r²SCAN with half a core hole predicts that an O atom (neighbours Ga at 1.89 Å (which has 4 O), Ga at 1.93 Å (4 O), In at 2.30 Å (6 O), In at 2.32 Å (5 O)) in amorphous In-Ga oxide (In:Ga = 3:1) (defect-free, quenched sample 6, 1 eV broadening, energy scale calibrated to ZnO's measured peak) (remark: not checked against measurements; a learned potential made the glass) has a height of the only peak in the O K-edge absorption cross-section of 1.40 Mb. PBEsol on HSE06 geometries gives palladium on the silicon site in 4H-silicon carbide (4H polytype, charge 0, spin 1, on the hexagonal site of Si, about Cs symmetry, nucleus: Si with 4 C at 1.85 to 1.90 Å, 3.11 Å from the atom with the most spin, mean of 2 alike) (remark: the ground state is unsure; the isotropic part lacks core polarization) a ²⁹Si a_iso of 4.99 MHz and a ²⁹Si anisotropic HFCC A_aniso (A∥ = A_iso + 2A_aniso) of -0.18 MHz. DFT-HSE06 predicts that technetium on the zirconium site in monoclinic zirconia (charge -1, spin 1, about C1 symmetry, nucleus: Zr with 7 O at 2.05 to 2.27 Å, 3.18 Å from the atom with the most spin) (remark: hardly checked against measurements for such a metal; the isotropic part lacks core polarization) has an axial hyperfine parameter b of ⁹¹Zr (defined by A∥ = a + 2b) of -0.40 MHz. DFT-r2SCAN predicts that a Zn atom (bonded to 3 O; to 4 O without the defect; 1.42 Å from the defect) at an O vacancy (charge 0; the missing O was bonded to 1 In and 2 Zn; nearest metals Zn at 1.4 Å, Zn at 1.7 Å, In at 1.9 Å, Zn at 3.4 Å and Zn at 3.5 Å) in indium zinc oxide (amorphous, 1 In per 1 Zn) (remark: not checked against measurements; a learned potential made the glass; with the core hole its sign may differ) has an initial-state Zn 1s core-level binding energy shift relative to the Zn average in the defect-free film of 1.39 eV and an initial-state contribution to the Zn 1s binding energy shift, referenced to the same atom with no defect present of 1.29 eV. HSE06 on r²SCAN geometries predicts that interstitial He at the perfect 60° dislocation in silicon (space group Fd-3m) (Burgers vector 1/2⟨110⟩, line along ⟨110⟩, glide plane (111), core structure: glide set, with a 5/7 ring and its core atoms paired along the line, one defect per 15.4 Å of line) (remark: not checked against measurements) has a stable q (core site, E_F − E_V = E_g/2) of 0.00 e and an equilibrium charge state q in the bulk for E_F = E_VBM + E_g/2 of 0.00 e. DFT-r2SCAN gives C trapped at a vacancy of Si in WSi2 (space group I4/mmm) (C next to 1 Si and 4 W) (remark: not checked against measurements) a vacancy trapping energy of interstitial carbon neglecting zero-point energy (positive when trapping is favorable) of 2.92 eV and a ZPE-corrected binding energy of interstitial carbon to the vacancy (positive for attraction) of 2.98 eV. HSE06-D3(BJ) on r²SCAN+rVV10 geometries gives the system of one O atom and an unsupported 1H-WSe2 monolayer with one vacant Se site in its upper face (at the transition state for passing through) (remark: the highest hop lies on one face, not in the crossing) a theoretical band gap at Γ for a periodic sheet of 80 atoms of 1.49 eV. rev-vdW-DF2 predicts that NH2 on PF3-precovered Ir(111) (2.9 PF3/nm²) (1.03 nm² cell) (remark: this method missed its lab check on clean surfaces) has an energy of formation from NH3(g) and H2(g) of -0.45 eV and a change in adsorption energy relative to the clean surface (positive = weaker binding) of 0.05 eV.